DFT results

LAK on r²SCAN geometries run on amorphous 3:2:1 indium-gallium-zinc oxide, O atom (bonded to 2 In and 1 Ga; 2.74 Å from the defect) at interstitial H (charge +1; as a hydroxyl; nearest metals Zn at 2.4 Å, Ga at 2.5 Å, Zn at 2.5 Å, In at 2.9 Å and In at 3.1 Å) (remark: such values missed their lab check; a learned potential made the glass) finished: ¹⁷O QCC (C_Q) = 3.99 MHz
r²SCAN run on amorphous 1:4:1 indium-gallium-zinc oxide, O atom (bonded to 1 In and 2 Ga; 2.76 Å from the defect) at interstitial H (charge -1; as H on metal; nearest metals Zn at 1.6 Å, Ga at 1.8 Å, Ga at 2.4 Å, Ga at 2.8 Å and Ga at 2.9 Å) (remark: such values missed their lab check; a learned potential made the glass; usually not the lowest form at this charge; includes a lasting rearrangement of the glass) finished: ¹⁷O QCC (C_Q) = 5.33 MHz, electric field gradient asymmetry parameter = 0.29